Task: estimate the PBEsol result for cubic UPt₄Sn intermetallic (space group F-43m).
Answer: mass per unit volume 17.57 g cm⁻³, average nearest-neighbor distance 2.822 angstrom, lattice parameter a 7.547 angstrom and avg. distance from Pt to its 6 NNs 2.668 angstrom